{"formula": "Cr₃Se₄", "sg": "P1̄, no. 2", "case": "neutral selenium monovacancy (V_Se) (4-fold site), supercell size: 28 atoms", "xc": "AM05", "average DOS within approximately ±0.4 eV of the Fermi level [states/eV per atom]": 0.465, "spin polarization around the Fermi energy [%]": -0.62, "M_tot per cell [μ_B]": 0.105, "largest local spin magnetic moment μ_spin [μ_B]": 3.417}
{"formula": "NiPt₂Ge₄", "sg": "R3̄m, no. 166", "xc": "DFT-PBEsol", "incompressibility [GPa]": 143}
{"formula": "antifluorite Rb2O", "sg": "Fm-3m", "case": "(110) surface, 4.7 Å film", "xc": "DFT-PBEsol", "VBM depth below vacuum [eV]": 2.06}
{"formula": "CaTi2O4-type magnesium aluminate", "case": "molybdenum at the magnesium position (Mo_Mg), 1 in every 6 substituted", "xc": "DFT-r2SCAN", "M_tot per cell [μ_B]": 4, "largest local spin magnetic moment μ_spin [μ_B]": 2.442}
{"formula": "AuLaAs", "sg": "P3m1, no. 156", "xc": "DFT-PBEsol", "V/N [Å³/atom]": 23.1}
{"formula": "AuTi₄SiN₂", "sg": "P6̄m2, no. 187", "case": "neutral silicon-on-gold antisite (Si_Au), supercell size: 32 atoms", "xc": "DFT-r2SCAN", "average DOS within approximately ±0.4 eV of the Fermi level [states/eV per atom]": 0.511}
{"formula": "Sc6ZrS8", "sg": "Fm-3m", "case": "neutral Zr-on-Sc antisite, 30-atom cell", "xc": "DFT-PBEsol", "average DOS within approximately ±0.4 eV of the Fermi level [states/eV per atom]": 0.473}
{"formula": "Ti₂MgO₄", "sg": "R3m, no. 160", "case": "sulfur at the oxygen position (S_O) (site 4 of 4), 1 in every 16 substituted", "xc": "DFT-r2SCAN", "average DOS within approximately ±0.4 eV of the Fermi level [states/eV per atom]": 0.483}
{"formula": "Al₄Zn₄Mg₅ (101)", "sg": "I4/m, no. 87", "case": "film 3.8 angstroms in thickness", "xc": "DFT-HSE06", "remark": "doubtful", "average DOS within approximately ±0.2 eV of the Fermi level [states/eV per atom]": 0.413}
{"formula": "ScBiSe", "sg": "P4/nmm", "case": "(110) surface, 10.8 Å film", "xc": "DFT-r2SCAN", "calculated energy band gap [eV]": 0.00}
{"formula": "AuFe₃O", "sg": "Cmcm, no. 63", "case": "nitrogen at the oxygen position (N_O), 1 in every 6 substituted", "xc": "DFT-r2SCAN", "unit-cell parameter a [angstrom]": 2.790, "b-axis length [angstrom]": 10.22, "unit-cell parameter c [angstrom]": 8.734, "⟨dNN⟩ (dopant site, 6-fold coordination) [angstrom]": 2.021, "relative change in volume per atom [%]": -0.095}
{"formula": "IrNiSn4", "sg": "P4/mmm", "case": "(101) surface, 14.5 Å film", "xc": "DFT-HSE06", "average DOS within approximately ±0.2 eV of the Fermi level [states/eV per atom]": 0.256}